- cubic Cs₃(NH₃)₄F₃ in I4̄3d, cubic, conduction-band electrons: HSE06+SOC Seebeck coefficient (1e+18 cm⁻³ doping, 600 K) -478 uV/K, Seebeck coefficient (1e+19 cm⁻³ doping, 600 K) -282 uV/K, Seebeck coefficient (1e+20 cm⁻³ doping, 600 K) -112 uV/K
- orthorhombic Li₂O₂ (lithium peroxide) in Immm, orthorhombic, holes: r2SCAN+SOC Seebeck coefficient (1e+18 cm⁻³ doping, 600 K) 716 uV/K, Seebeck coefficient (1e+19 cm⁻³ doping, 600 K) 518 uV/K, Seebeck coefficient (1e+20 cm⁻³ doping, 600 K) 323 uV/K, Seebeck coefficient (1e+21 cm⁻³ doping, 600 K) 155 uV/K
- monoclinic Cs₃AlGe₂O₇ in C2/c, monoclinic, conduction-band electrons: HSE06+SOC Seebeck coefficient (1e+18 cm⁻³ doping, 600 K) -468 uV/K, Seebeck coefficient (1e+19 cm⁻³ doping, 600 K) -274 uV/K, Seebeck coefficient (1e+20 cm⁻³ doping, 600 K) -107 uV/K
- cubic Sr₂AgBi in Fm3̄m, cubic, holes: r2SCAN+SOC (remark: The undoped crystal's own electrons and holes change the coefficient by 10 μV/K or more up to 10¹⁹ per cm³ at 300 K, up to 10²⁰ at 600 K and up to 10²⁰ at 900 K, and the second set's often at heavier doping and lower temperature too. Those values, of which some even have their sign reversed, hang on the gap, and on giving electrons and holes the same relaxation time. r2SCAN usually makes a gap too narrow. HSE06 gives these bands a gap of 0.04 eV) Seebeck coefficient (1e+18 cm⁻³ doping, 600 K) -28 uV/K, Seebeck coefficient (1e+19 cm⁻³ doping, 600 K) 8 uV/K, Seebeck coefficient (1e+20 cm⁻³ doping, 600 K) 123 uV/K, Seebeck coefficient (1e+21 cm⁻³ doping, 600 K) 68 uV/K
- tetragonal SrPtGe₃ in I4mm, tetragonal, holes: r2SCAN+SOC (remark: The undoped crystal's own electrons and holes change the coefficient by 10 μV/K or more up to 10²¹ per cm³ at 300 K, up to 10²¹ at 600 K and up to 10²¹ at 900 K, and the second set's often at heavier doping and lower temperature too. Those values, of which some even have their sign reversed, hang on the overlap, and on giving electrons and holes the same relaxation time. HSE06 gives these bands no gap) Seebeck coefficient (1e+18 cm⁻³ doping, 600 K) -7 uV/K, Seebeck coefficient (1e+19 cm⁻³ doping, 600 K) -7 uV/K, Seebeck coefficient (1e+20 cm⁻³ doping, 600 K) -7 uV/K, Seebeck coefficient (1e+21 cm⁻³ doping, 600 K) -6 uV/K
- monoclinic C₂H₂N₈O₃Pb in C2/c, monoclinic, holes: r2SCAN+SOC Seebeck coefficient (1e+18 cm⁻³ doping, 600 K) 771 uV/K, Seebeck coefficient (1e+19 cm⁻³ doping, 600 K) 573 uV/K, Seebeck coefficient (1e+20 cm⁻³ doping, 600 K) 374 uV/K, Seebeck coefficient (1e+21 cm⁻³ doping, 600 K) 173 uV/K
- C3H9Li2NO7S in P-1, electrons: r2SCAN+SOC (remark: The electrons are so heavy that they may hop rather than move in bands, which the calculation assumes) Seebeck coefficient (1e+18 cm⁻³ doping, 600 K) -733 uV/K, Seebeck coefficient (1e+19 cm⁻³ doping, 600 K) -535 uV/K, Seebeck coefficient (1e+20 cm⁻³ doping, 600 K) -335 uV/K, Seebeck coefficient (1e+21 cm⁻³ doping, 600 K) -126 uV/K
- rhombohedral LiAsF₆ (lithium hexafluoroarsenate) in R3̄, rhombohedral, holes: r2SCAN+SOC (remark: The holes are so heavy that they may hop rather than move in bands, which the calculation assumes) Seebeck coefficient (1e+18 cm⁻³ doping, 600 K) 947 uV/K, Seebeck coefficient (1e+19 cm⁻³ doping, 600 K) 748 uV/K, Seebeck coefficient (1e+20 cm⁻³ doping, 600 K) 550 uV/K, Seebeck coefficient (1e+21 cm⁻³ doping, 600 K) 351 uV/K